Task: estimate the GGA-PBE result for trigonal Ga₂AlP₃ (P3m1).
Answer: elastic constant C33 162.4 GPa, elastic constant C44 44.01 GPa, Poisson's ratio (Hill average) 0.238, Vickers hardness (empirical estimate) 7.508 GPa, longitudinal speed of sound in a polycrystal 6.486 km/s and transverse speed of sound in a polycrystal 3.802 km/s